polar orthorhombic (Pca21) ZrO2 with Sc on 6.25% of the cation sites and compensating vacancies on 1.56% of the O sites, clamped to the polar phase's (111) plane at +3% biaxial strain, in its own lowest orientation, one quasi-random Zr30Sc2O63 cell
functional: DFT (PBEsol)
remark: not checked against measurements; the best-oriented polar phase is strongly distorted
calculated band gap (counting any defect levels): 3.56 eV

Hf₀.₂₅Zr₀.₇₅O₂ in the antipolar Pbca structure with a cation-site Ce doping level of 6.25%, cell and ions relaxed to zero stress, single Zr₂₃Hf₇Ce₂O₆₄ SQS cell
functional: HSE06 on r2SCAN+rVV10 geometries
remark: not checked against measurements
calculated band gap (counting any defect levels): 4.13 eV

monoclinic HfO₂, space group P21/c, doped with samarium (18.8% of cation sites) and containing 4.69% compensating oxygen vacancies, cell and ions relaxed to zero stress, single Hf₂₆Sm₆O₆₁ SQS cell
functional: DFT (PBEsol)
remark: not checked against measurements; 4f levels left out
calculated band gap (counting any defect levels): 3.82 eV

magnesium and titanium co-doped zinc blende AlN, 8.33 at.% Mg and 8.33 at.% Ti on the cation sublattice, cell and ions relaxed to zero stress, single Al₄₀Mg₄Ti₄N₄₈ SQS cell
functional: HSE06 on r2SCAN+rVV10 geometries
remark: this method missed its lab check
calculated band gap (counting any defect levels): 3.01 eV

antipolar orthorhombic (Pbca) ZrO2 with Dy on 18.8% of the cation sites and compensating vacancies on 4.69% of the O sites, stress-free, one quasi-random Zr26Dy6O61 cell
functional: HSE06 on r2SCAN+rVV10 geometries
remark: not checked against measurements; the antipolar phase is strongly distorted; a more distorted form of the stress-free antipolar phase is lower; 4f levels left out
calculated band gap (counting any defect levels): 4.98 eV

polar orthorhombic ZrO₂ whose cation sites are 3.12% Al and 3.12% Y, with 1.56% of the O sites vacant to compensate, all stresses relaxed to zero, one SQS model Zr₃₀AlYO₆₃, homogeneous (not domain-wall) switching with polar and spacer layers swapped
functional: HSE06 on r2SCAN+rVV10 geometries
calculated band gap (at the transition state): 5.30 eV

monoclinic ZrO₂, space group P21/c, with Ba on 6.25% and W on 6.25% of cation sites, cell and ions relaxed to zero stress, single Zr₂₈Ba₂W₂O₆₄ SQS cell
functional: HSE06 hybrid DFT
remark: not checked against measurements
calculated band gap (counting any defect levels): 4.27 eV

bilayer of α-In2Se3-type Ga2S3 (fourfold side down) in AbBcA CaAbC stacking, sites labeled bottom to top, uppercase for anions and lowercase for cations
functional: rev-vdW-DF2 with spin-orbit coupling
remark: not checked against measurements
calculated band gap: 0.32 eV

3L-WS₂ in the AbA/BcB/CaC configuration, sites labeled bottom to top, uppercase for anions and lowercase for cations
functional: rev-vdW-DF2
remark: not checked against measurements
calculated band gap: 1.21 eV

o-ZrO₂ (Pca2₁, polar), (101)-oriented film, -1% biaxial strain
functional: HSE06 on r2SCAN+rVV10 geometries
remark: not checked against measurements
calculated band gap: 5.51 eV

wurtzite AlN with Zn on 16.7% of the cation sites and Ti on 16.7% of the cation sites, (0001) film at -3% biaxial strain, one quasi-random Al32Zn8Ti8N48 cell
functional: DFT (PBEsol)
remark: the same calculation in HSE06 missed its lab check
calculated band gap (counting any defect levels): 1.15 eV

tetragonal (P42/nmc) Hf0.5Zr0.5O2 with Sc on 12.5% of the cation sites and compensating vacancies on 3.12% of the O sites, clamped to the polar phase's (111) plane at 0% biaxial strain, in its own lowest orientation, one quasi-random Hf14Zr14Sc4O62 cell
functional: r2SCAN+rVV10
remark: not checked against measurements
calculated band gap (counting any defect levels): 4.55 eV

Sn-doped antipolar o-HfO₂ (Pbca) with Sn on 6.25% of cation sites and 3.12% of O sites vacant without charge compensation, cell and ions relaxed to zero stress, single Hf₃₀Sn₂O₆₂ SQS cell
functional: r2SCAN meta-GGA
remark: not checked against measurements
calculated band gap (counting any defect levels): 3.06 eV

monoclinic (P21/c) ZrO2 with Ga on 6.25% of the cation sites and Ta on 6.25% of the cation sites, stress-free, one quasi-random Zr28Ga2Ta2O64 cell
functional: DFT (PBEsol)
remark: not checked against measurements
calculated band gap (counting any defect levels): 3.46 eV

rutile-type TiO₂ with 2 In on the Ti sublattice and 2 Cl on the O sublattice per 8-formula-unit cell, lowest arrangement found, stress-free, space group Imma
functional: HSE06 on r2SCAN+rVV10 geometries
remark: not checked against measurements
calculated band gap: 3.61 eV

w-AlN with 6.25% Ge and 2.08% compensating vacancies on the cation sublattice, cell and ions relaxed to zero stress, single Al₄₄Ge₃N₄₈ SQS cell
functional: HSE06 on r2SCAN+rVV10 geometries
remark: this method missed its lab check
calculated band gap (counting any defect levels): 3.96 eV

polar orthorhombic (Pca21) Hf0.5Zr0.5O2 with Mg on 3.12% of the cation sites and compensating vacancies on 1.56% of the O sites, (001) film at -1% biaxial strain, one quasi-random Zr16Hf15MgO63 cell, uniform polarization reversal with the polar and spacer layers swapping roles
functional: HSE06 on r2SCAN+rVV10 geometries
calculated band gap (at the transition state): 5.53 eV

wurtzite AlN with 16.7% B on the cation sublattice, film orientation (0001), +1% biaxial strain, Al₄₀B₈N₄₈ simulation cell, one quasi-random structure
functional: HSE06 on r2SCAN+rVV10 geometries
remark: this method missed its lab check
calculated band gap (counting any defect levels): 5.59 eV

tetragonal (P42/nmc) HfO2 with Ca on 6.25% of the cation sites and compensating vacancies on 3.12% of the O sites, clamped to the polar phase's (111) plane at 0% biaxial strain, in its own lowest orientation, one quasi-random Hf30Ca2O62 cell
functional: HSE06 on r2SCAN+rVV10 geometries
remark: not checked against measurements; the tetragonal cell is distorted, and is tetragonal only on average
calculated band gap (counting any defect levels): 5.80 eV

GaN with 16.7% cation-site Y doping in the layered-hexagonal (h-BN-type) phase, layers held planar, ε_xx = ε_yy = +1% referred to the wurtzite phase's (0001) plane, one SQS realization, Ga₄₀Y₈N₄₈
functional: HSE06 on r2SCAN+rVV10 geometries
remark: this method missed its lab check
calculated band gap (counting any defect levels): 2.72 eV

ZrO₂ (polar orthorhombic Pca2₁) doped with Ba on 3.12% of the cation sublattice and charge-balanced by vacancies on 1.56% of O sites, biaxially strained (+3%) (111) film, single Zr₃₁BaO₆₃ SQS, coherent polarization reversal by exchange of the polar and nonpolar spacer layers
functional: HSE06 on r2SCAN+rVV10 geometries
remark: the band's highest image may be no saddle
calculated band gap (at the transition state): 5.35 eV

Y-doped orthorhombic Pbcn HfO₂ with 6.25% of cation sites doped and charge-compensating O vacancies on 1.56% of O sites, cell and ions relaxed to zero stress, single Hf₃₀Y₂O₆₃ SQS cell
functional: HSE06 on r2SCAN+rVV10 geometries
remark: not checked against measurements
calculated band gap (counting any defect levels): 5.01 eV

polar orthorhombic HfO₂ whose cation sites are 3.12% Al and 3.12% Gd, with 1.56% of the O sites vacant to compensate, cell and ions relaxed to zero stress, single Hf₃₀AlGdO₆₃ SQS cell
functional: HSE06 hybrid DFT
remark: not checked against measurements; 4f levels left out
calculated band gap (counting any defect levels): 5.47 eV

Al-doped ferroelectric orthorhombic ZrO₂ (Pca2_1, 12.5% of cation sites) with charge-compensating vacancies on 3.12% of the O sites and the dopants successively filling adjacent cation planes perpendicular to the a axis, Zr₂₈Al₄O₆₂ cell at its equilibrium lattice parameters
functional: HSE06 hybrid DFT
remark: not checked against measurements; the polar phase is strongly distorted
calculated band gap (counting any defect levels): 5.39 eV

ZrO₂:Si (polar orthorhombic, Pca2_1) with Si on 6.25% of cation sites and 1.56% of O sites vacant, the vacancies uncompensated, 0 GPa, one Zr₃₀Si₂O₆₃ quasirandom supercell, spatially uniform +P to −P switching, cross-plane oxygen motion through Pbcm
functional: HSE06 on r2SCAN+rVV10 geometries
calculated band gap (at the transition state): 1.93 eV

zinc- and oxygen-doped cubic rocksalt Al₀.₇₅Sc₀.₂₅N (4.17% of cation sites and 4.17% of anion sites, respectively), cell and ions relaxed to zero stress, single Al₃₄Sc₁₂Zn₂N₄₆O₂ SQS cell
functional: r2SCAN+rVV10
remark: the same calculation in HSE06 missed its lab check
calculated band gap (counting any defect levels): 2.13 eV

rutile TiO2 with 2 Ga for Ti and 1 O vacancy in 8 formula units, lowest arrangement found, (001) film at 0% biaxial strain, space group Cm
functional: HSE06 on r2SCAN+rVV10 geometries
remark: not checked against measurements
calculated band gap: 3.69 eV

tetragonal (P42/nmc) HfO2 with Sc on 6.25% of the cation sites and compensating vacancies on 1.56% of the O sites, clamped to the polar phase's (001) plane at -2% biaxial strain, in its own lowest orientation, one quasi-random Hf30Sc2O63 cell
functional: HSE06 on r2SCAN+rVV10 geometries
remark: not checked against measurements
calculated band gap (counting any defect levels): 5.81 eV

5-layer WSe₂ slab with the stacking sequence AbA-BcB-AbA-BaB-AbA, sites labeled bottom to top, uppercase for anions and lowercase for cations
functional: HSE06 on r2SCAN+rVV10 geometries
remark: not checked against measurements
calculated band gap: 1.62 eV

antipolar orthorhombic (Pbca) HfO2 with Y on 6.25% of the cation sites and Nb on 6.25% of the cation sites, stress-free, one quasi-random Hf28Y2Nb2O64 cell
functional: HSE06 on r2SCAN+rVV10 geometries
remark: not checked against measurements
calculated band gap (counting any defect levels): 4.71 eV

wurtzite AlN with 16.7% La on the cation sublattice, film orientation (0001), -3% biaxial strain, Al₄₀La₈N₄₈ simulation cell, one quasi-random structure
functional: HSE06 on r2SCAN+rVV10 geometries
remark: this method missed its lab check
calculated band gap (counting any defect levels): 3.62 eV

anatase TiO2 with 1 Mg for Ti and 1 interstitial Mg in 16 formula units, lowest arrangement found, stress-free, space group Pmm2
functional: HSE06 on r2SCAN+rVV10 geometries
remark: not checked against measurements
calculated band gap: 3.53 eV